Calculated properties

α-PtO2 (P-3m1), 2D form, 4L | r2SCAN+D3(BJ) | electron effective mass: 0.91 m_e
As3N5 (Imm2) | GLLB-SC | electron effective mass: 0.25 m_e
SnHfZrPb3O9 (Cm) | r2SCAN (remark: doubtful) | electron effective mass: 0.37 m_e
ZnCs2S2O6 (R-3m) | PBEsol | electron effective mass: 0.52 m_e
BiSbSe2Te (R3m) | WC (remark: doubtful: the gap is so narrow that the bands may be inverted) | electron effective mass: 0.11 m_e
GaAlNi2Na4F14 (C2/m) | PBEsol (remark: not the ground state; doubtful) | electron effective mass: 4.10 m_e
SnRbCsCl6 (F-43m) | LDA (VWN) | electron effective mass: 0.49 m_e
ZnCd3Sn2O8 (Pm) | PBEsol | electron effective mass: 0.15 m_e
GaInS3 (Cc) | PBE | electron effective mass: 0.22 m_e
Al2In4Se3S3 (Cm) | r2SCAN+D3(BJ) (remark: doubtful) | electron effective mass: 0.37 m_e
Cd4H5F3 (P-43m) | PBE | electron effective mass: 0.32 m_e
ZnCd3S2Te2 (Cmm2) | PBE+D4 | electron effective mass: 0.08 m_e
La3YAl4O12 (Im-3m) | PBEsol | electron effective mass: 0.52 m_e
Sc2Ge2S5 (P-3m1) | LDA | electron effective mass: 0.35 m_e
InAlSbP (Cm) | LDA | electron effective mass: 0.08 m_e
paraguanajuatite (Bi2Se3), 2D form, 3L | GLLB-SC | electron effective mass: 0.13 m_e